DFT results

[r2SCAN meta-GGA] trigonal ordered PbI1.5Br0.5 (P-3m1, trigonal), constrained to the Ba2I3Br lattice: theoretical VBM–CBM gap = 1.54 eV